DFT results

Crystal	System	Method	Maximum C–N bond distance in the adsorbate [Å]	Maximum Al–N bond distance in the adsorbate [Å]
Al(N(CH3)2)2(dmap) adsorbed on Al/Ni-terminated NiAl(110)	dmap: 1-dimethylamino-2-propoxide	rev-vdW-DF2	1.50	1.98